Simulation summary

We ran LDA on r2SCAN+rVV10 geometries on a t-HfO2 (100) slab in vacuum (P42/nmc, 8 cation layers) (1 O removed from each face of the 37 Å² slab cell with 2 Cl added for each one, indexed using cell edges of 3.6, 3.6 and 5.2 Å) (remark: not checked against measurements; it may have no barrier to the lower form; only metastable) and found that its surface formation energy (mean of both faces, relative to the crystal and free HCl and H2O at 0 K) is 0.65 J/m^2, its energy with respect to the bulk monoclinic (P21/c) phase and isolated HCl and H2O molecules at 0 K is 301.4 meV per cation and its unsigned vacuum potential jump ΔV_vac between opposite faces is 0.00 eV.
We ran PBEsol in Quantum ESPRESSO on r2SCAN+rVV10 geometries on a free-standing (010) slab of polar orthorhombic (Pca21) Hf0.5Zr0.5O2 with 7 cation layers (polarization along the c axis, alternating Hf/Zr layers, bare surfaces) (remark: not checked against measurements) and found that its surface formation energy (mean of both faces) is 1.92 J/m^2.
We ran one-shot HSE06 on r2SCAN+rVV10 orbitals and geometries on a t-ZrO2 (112) slab in vacuum (P42/nmc, 8 cation layers) (planes indexed using lattice constants 3.6, 3.6, 5.2 Å, after adsorption of 2 H2O on each face of the 37 Å² cell) (remark: the same calculation in r2SCAN+rVV10 missed its lab check; it may have no barrier to the lower form; only metastable) and found that its surface formation energy (mean of both faces, relative to the crystal and free H2O at 0 K) is 0.09 J/m^2 and its binding energy per adsorbed H2O relative to the pristine film (negative for favorable binding) is -1.744 eV.